Simulation summary

With ωB97X-D3(BJ), we obtain for gaseous Au(C2H4)⁻ (singlet, in loosely held pieces, anion of: (ethylene)gold) a shortest Au-C distance of 3.874 Å.